Calculated properties

monoclinic CoTi2O2(PO4)2 (P21/c) | r²SCAN+U | mean atoms-in-molecules (AIM) basin volume for Co: 9.3 Å³ | mean atoms-in-molecules (AIM) basin volume for Ti: 7.0 Å³ | mean atoms-in-molecules (AIM) basin volume for P: 2.7 Å³ | mean atoms-in-molecules (AIM) basin volume for O: 14.5 Å³
monoclinic Ag2Al2Te3S (C2) | r²SCAN+rVV10 | mean atoms-in-molecules (AIM) basin volume for Ag: 23.9 Å³ | mean atoms-in-molecules (AIM) basin volume for Al: 7.4 Å³ | mean atoms-in-molecules (AIM) basin volume for Te: 42.6 Å³ | mean atoms-in-molecules (AIM) basin volume for S: 30.5 Å³